At the PET-OMAD-S (machine-learned potential) level, V substituting for Ta in Ti3TaIn2 (P4/mmm) (1 in 4) shows a substitution energy of 0.05 eV. At the HSE06 level, a substitutional Zr impurity at the Y site in Ni5YB2 (Immm, No. 71) (substituted fraction x = 1/4) shows a substitution energy of 0.11 eV. At the LDA level, a substitutional Pb impurity at the In site (site 1 of 3) in GaIn6As7 (I-4m2, No. 119) (substituted fraction x = 1/12) (remark: doubtful: it includes the strain energy of another functional's geometry) shows a substitution energy of 1.15 eV. At the SevenNet-l3i5 (machine-learned potential) level, a substitutional Cu impurity at the Ge site in Hf2Ge (I4/mcm, No. 140) (substituted fraction x = 1/8) shows a substitution energy of 1.54 eV. At the optB88-vdW level, a substitutional Lu impurity at the Sn site in A15 SnTa3 (substituted fraction x = 1/8) (remark: doubtful: it includes the strain energy of another functional's geometry) shows a substitution energy of 0.88 eV. According to LDA, a substitutional As impurity at the C site in Ge5Si2C (Cmm2, No. 35) (substituted fraction x = 1/4) has a substitution energy of -1.97 eV. According to r2SCAN, a substitutional Pb impurity at the Sn site in SnZnIrSr (R3m, No. 160) (substituted fraction x = 1/8) has a substitution energy of 0.55 eV. At the HSE06+D3(BJ) level, a substitutional Sb impurity at the Te site (next to 2 Ga and 1 In) in Ga2In4Te3Se3 (Cm, No. 8) (substituted fraction x = 1/9) (remark: doubtful: it includes the strain energy of another functional's geometry) shows a substitution energy of 1.56 eV. According to PET-MAD-S 1.6 (machine-learned potential), a substitutional Zr impurity at the La site in BiYLa (I4/mmm, No. 139) (substituted fraction x = 1/10) has a substitution energy of 1.00 eV. According to vdW-DF3-opt2, a substitutional Na impurity at the Cu site in stannite copper zinc germanium selenide (I-42m, No. 121) (substituted fraction x = 1/8) (remark: doubtful: it includes the strain energy of another functional's geometry) has a substitution energy of -0.86 eV. According to HSE06, La substituting for Ca in CaC6 (P63/mmc) (1 in 8) (remark: doubtful) has a substitution energy of -0.59 eV. At the LDA level, a substitutional Se impurity at the I site in Mo3S3I (R-3, No. 148) (substituted fraction x = 1/4) (remark: doubtful: it includes the strain energy of another functional's geometry) shows a substitution energy of 0.22 eV. According to HSE06, Sc substituting for Ti (site 1 of 3) in Ti5Sn2 (C2/m) (1 in 20) has a substitution energy of 0.01 eV. At the r2SCAN+D3(BJ)-ATM level, a substitutional Mg impurity at the Ru site (site 1 of 3) in tetragonal Ru2Ge3 (substituted fraction x = 1/16) (remark: doubtful: it includes the strain energy of another functional's geometry) shows a substitution energy of 2.81 eV. According to LDA, a substitutional Cd impurity at the In site in InHgCl (I4/mmm, No. 139) (substituted fraction x = 1/10) (remark: doubtful: it includes the strain energy of another functional's geometry) has a substitution energy of 0.32 eV. According to r2SCAN+SOC, a substitutional As impurity at the P site (site 4 of 4) in RuSi4P4 (P1, No. 1) (substituted fraction x = 1/24) (remark: doubtful: it includes the strain energy of another functional's geometry) has a substitution energy of 0.51 eV. According to PBEsol, a substitutional Pt impurity at the Nb site in hexagonal niobium diboride (substituted fraction x = 1/8) has a substitution energy of 4.13 eV. At the MACE-MPA-0 (machine-learned potential) level, Cu substituting for Fe in CaRuFeSi2 (I-4m2) (1 in 5) shows a substitution energy of 0.17 eV. At the r2SCAN+SOC level, a substitutional Bi impurity at the Ge site (site 2 of 4) in SnGe2Se2Te (P3m1, No. 156) (substituted fraction x = 1/12) (remark: doubtful: it includes the strain energy of another functional's geometry) shows a substitution energy of 0.40 eV. At the r2SCAN level, a substitutional As impurity at the O site (site 3 of 4) in Bi2GeO5 (Cm, No. 8) (substituted fraction x = 1/20) (remark: doubtful: it includes the strain energy of another functional's geometry) shows a substitution energy of 4.90 eV. At the N12 level, a substitutional Ga impurity at the Nb site in Au2Nb (P6/mmm, No. 191) (substituted fraction x = 1/9) (remark: doubtful) shows a substitution energy of 0.78 eV. At the LDA level, a substitutional O impurity at the C site in β-Mn-type Al2Mo3C (substituted fraction x = 1/4) (remark: doubtful: it includes the strain energy of another functional's geometry) shows a substitution energy of -2.14 eV. At the r2SCAN+D4 level, Sb substituting for As in InAsS3 (Pnma) (1 in 8) shows a substitution energy of -0.66 eV. At the optB88-vdW level, Mg substituting for Co in C15 NbCo2 (Fd-3m) (1 in 16) (remark: doubtful: it includes the strain energy of another functional's geometry) shows a substitution energy of 1.14 eV. According to LDA, a substitutional Pb impurity at the Bi site (12-fold site) in Bi5GaBa2 (I4mm, No. 107) (substituted fraction x = 1/20) (remark: doubtful: it includes the strain energy of another functional's geometry) has a substitution energy of 0.09 eV. According to PET-OMat-S (machine-learned potential), Sc substituting for Nd in NdPt5 (P6/mmm) (1 in 6) has a substitution energy of 1.38 eV. At the SOGGA level, Ni substituting for Rh in FeRhCo2 (I-4m2) (1 in 8) (remark: doubtful: it includes the strain energy of another functional's geometry) shows a substitution energy of -0.30 eV. At the LDA level, a substitutional Sn impurity at the Ga site (5-fold site) in Ga3K (F222, No. 22) (substituted fraction x = 1/18) (remark: doubtful: it includes the strain energy of another functional's geometry) shows a substitution energy of 0.54 eV. At the r2SCAN level, a substitutional Ta impurity at the Mo site in majindeite (Mo3Mg2O8) (substituted fraction x = 1/6) (remark: doubtful: it includes the strain energy of another functional's geometry) shows a substitution energy of -1.68 eV. According to r2SCAN+SOC, Pb substituting for Nb in Nb3Ir (Pm-3n) (1 in 24) (remark: doubtful: it includes the strain energy of another functional's geometry) has a substitution energy of 1.87 eV. At the PBEsol level, a substitutional Nb impurity at the Hf site (14-fold site) in CoHf6P2 (P31m, No. 157) (substituted fraction x = 1/18) shows a substitution energy of 0.13 eV. According to rev-vdW-DF2, a substitutional Zn impurity at the Al site (11-fold site) in Al3Pt2 (P-3m1, No. 164) (substituted fraction x = 1/27) (remark: doubtful: it includes the strain energy of another functional's geometry) has a substitution energy of 0.80 eV.